Simulation summary

Ti₂VMo₂(101̄4) surface in R3̄m
functional: DFT (PBEsol)
surface energy: 2.6 J m-2

TlAuBr₄(112) surface in C2/c
functional: r2SCAN+rVV10
surface energy: 0.2 J m-2

ZnBeS₂(102) surface in I4̄2d
functional: r2SCAN meta-GGA
surface energy: 0.6 J m-2

CuTiF₆(100) surface in P1̄
functional: r2SCAN+rVV10
surface energy: 0.4 J m-2